First-principles data

TaF5 adsorbed on bare monoclinic ZrO2(-111), coverage 0.75 per nm², intact by r²SCAN+rVV10 (remark: not checked against measurements; counts from the monomer, though the vapour can be largely dimers) -> adsorption energy E_ads (negative = exothermic) -3.47 eV
hydroxylated monoclinic HfO2(001), with 7.6 bridging OH per nm², reaction O-H* + O-Ti(OiPr)3* → (O)2Ti(OiPr)2* + iPrOH (later ligand exchange; following O-H* + Ti(OiPr)4 → O-Ti(OiPr)3* + iPrOH; the grafted Ti is bonded to two O and one OH of the surface), 1.06 nm² cell by HSE06-D3(BJ)//r²SCAN+rVV10 (remark: r2SCAN+rVV10 missed its lab check on barriers) -> forward barrier, largest rise from a minimum to a saddle point 0.68 eV, reverse activation barrier from an intermediate 0.60 eV
α-cristobalite SiO₂(101) with a single-silanol surface concentration of 4.9 × 10¹⁴ cm⁻², reaction O-Ta(NMe2)2(OH)2* + H2O → O-Ta(NMe2)(OH)3* + HNMe2 (co-reactant's ligand exchange; following O-H* + Ta(NMe2)5 → O-Ta(NMe2)4* + HNMe2 and then O-Ta(NMe2)4* + H2O → O-Ta(NMe2)3(OH)* + HNMe2 and then O-Ta(NMe2)3(OH)* + H2O → O-Ta(NMe2)2(OH)2* + HNMe2; the grafted Ta is bonded to one O and one OH of the surface), in-plane supercell area of 1.63 nm² by r²SCAN+rVV10 -> TS bond length of the new Ta-O bond 2.20 angstrom, TS bond length of the new H-O bond 1.66 angstrom, TS bond length of the new H-N bond 1.54 angstrom, transition-state O-H bond length, shorter of the two bonds broken 1.00 angstrom, interatomic O-H distance at the TS for the longer of two bonds that break 1.08 angstrom, saddle-point distance R(Ta···N) of the bond broken in the reaction 2.11 angstrom
bare Si(111), with adatoms and rest atoms (2×2), Cl atom (in CH3AlCl; bonded to Al, and to Si of the surface) of reacted AlMe2Cl (split into CH3AlCl (on Si) and CH3 (on Si)), coverage 0.65 per nm² by r²SCAN ΔSCF on r²SCAN+rVV10 geometries (remark: its lab check passed, but had no case like this; the real surface's full reconstruction is left out; other products may be lower) -> binding energy Eb of the chlorine 2p3/2 level with respect to the vacuum level of the surface without adsorbates (calibrated to one measured line) 204.71 eV